Computed values

Task: estimate the HSE06 hybrid DFT result for PdGeS (space group Pca2₁).
Answer: computed electronic band gap 0.47 eV